Computed values

RbAuThSe3 (#63) by r²SCAN+rVV10 → mh* (∥ a) 0.35 m_e, hole effective mass along the c axis 1.4 m_e, hole effective mass along b 34 m_e